Within r²SCAN, HfSnSe4 (P2/m) (remark: doubtful: it includes the strain energy of another functional's geometry) is found to have a formation energy of -0.9 eV/atom.

Within PBEsol, MnV₃Al₂B₄ (Cm, no. 8) is found to have a formation energy of -0.6 eV/atom.

Within PET-MAD-S 1.6 (machine-learned potential), rock-salt NaBr is found to have a formation energy of -1.9 eV/atom. In experiments on it, the formation enthalpy is -361.4 kJ/mol (B1, 298 K).

Within PBE, Fe₂Co₃PtNi₂ (R3m, no. 160) is found to have a formation energy of 0.0 eV/atom.

In₄Ga₂P₃Sb₂As (Cm, no. 8) was studied in PBEsol, where its formation energy equals -0.2 eV/atom.

VSnSe₄ (C2/m, no. 12) was studied in MACE-MPA-0 (machine-learned potential) (remark: doubtful: it includes the strain energy of another functional's geometry), where its formation energy equals -0.4 eV/atom.

A nanosheet of TaMo₃Se₅S₃ was studied in PBE (remark: doubtful: it includes the strain energy of another functional's geometry), where its formation energy equals -0.8 eV/atom.

rock-salt LaSb was studied in PBEsol, where its formation energy equals -1.3 eV/atom. When LaSb (Fm-3m) is measured, the formation enthalpy is -70.8 kcal/mol (NaCl type).